Crystal & Space group & Theory & E_f [eV/atom] \\
\hline
Zn2HgSe2Te & Cm & PET-MAD-S 1.6 (machine-learned potential) & -0.55 \\